DFT results

Formula; Space group; Case; Theory; Energy of substitution [eV]
orthorhombic perovskite YGaO3; -; phosphorus incorporated on the oxygen sublattice (4-fold site), 1 out of 24; DFT-HSE06; 8.0
Pb5CdSe3Te3; Pmm2; gold incorporated on the lead sublattice (site 3 of 5), 1 out of 10; DFT-r2SCAN; 1.7